DFT results

Crystal & System & Method & Remark & log10 R_uptake(bare Si) − log10 R_uptake(Si₃N₄) at 250 °C & log10 R_uptake(bare Si) − log10 R_uptake(Si₃N₄) at 400 °C & log10 R_uptake(bare Si) − log10 R_uptake(Si₃N₄) at 550 °C \\
\hline
bare Si(100), with buckled dimers (p(2×2)) versus amorphous Si3N4 with 4.3 NH2 and 4.3 NH per nm² & initial uptake of SnCl4 with no inhibitor, gas-phase precursor at a pressure of 10 Pa & transition-state theory on optB88-vdW//r2SCAN+rVV10 (no better than guessing on published processes) & r2SCAN+rVV10 missed its lab check on sticking probabilities; first steps on ideal surfaces, not a film's selectivity; one patch of a glass that a learned potential made; the slab has a lower form; this approach missed its lab check on selectivity; uptake on bare Si may be too high & 0.0 & 0.1 & 0.3 \\